compound, space group, system, functional, remark, result
tetragonal LaIrAl₆, "P4/mmm, tetragonal", "Ge atom occupying an Al lattice site (Ge_Al) (9-fold site), on 1 of 24 sublattice sites", DFT (PBEsol), -, DOS near E_F (about ±0.4 eV) 0.328 states/eV per atom
monoclinic Mg₄Pd₉AuP₄, "Cm, monoclinic", widely separated impurity pair, DFT (PBEsol), -, DOS near E_F (about ±0.4 eV) 0.266 states/eV per atom
monoclinic Ca₄IrRh₂PtSi₄, "Pm, monoclinic", -, TM, doubtful: it includes the strain energy of another functional's geometry, formation energy -0.82 eV atom⁻¹
tetragonal LaCoGeN, "P4/nmm, tetragonal", "(100) facet, 3.8 Å thick", HISS, -, largest on-site spin moment 1.857 μB
SnGe6Si, Cm, "Sb substituting for Ge (site 4 of 12), 1 in 36", HSE06 hybrid DFT, -, DOS near E_F (about ±0.4 eV) 0.114 states/eV per atom
monoclinic ordered CuAl₀.₅Ga₀.₅Br₄, "C2, monoclinic", -, PET-OMat-S (machine-learned potential), -, cell volume per atom 32.4 Å3/atom
monoclinic Ge₆Si₅C₃, "Cm, monoclinic", -, AM05, -, DOS near E_F (about ±0.4 eV) 0.079 states/eV per atom
orthorhombic ordered InP₀.₁₂₅As₀.₃₇₅Sb₀.₅, "Pmm2, orthorhombic", "Mg atom occupying an In lattice site (Mg_In) (site 8 of 8), on 1 of 16 sublattice sites", r2SCAN meta-GGA, -, a-axis lattice constant 4.447 Å; lattice parameter b 4.416 Å; lattice constant c 25.44 Å; mean distance between the dopant and its 4 nearest neighbours 2.781 Å; relative change in volume per atom -0.502 %
Co5Ni2, C2/m, "(001) surface, 10.8 Å film", AM05, -, DOS near E_F (about ±0.2 eV) 1.137 states/eV per atom; spin polarization near the Fermi level -71.79 %; largest on-site spin moment 1.970 μB
hexagonal La₃Rh₂In₃, "P-62m, hexagonal", -, DFT (PBEsol), without LO-TO splitting, highest phonon wavenumber at q = 0 (without LO–TO splitting) 150 cm^-1
monoclinic BaWN₃, "C2/m, monoclinic", "(010) facet, 3.9 Å thick", HSE06 hybrid DFT, -, electron affinity (EA) 1.60 eV
Ba₂AuSb, -, "(110) slab, ≈12-Å-thick layer, indices in the ordered crystal's lattice basis", r2SCAN meta-GGA, -, electron affinity (EA) 2.39 eV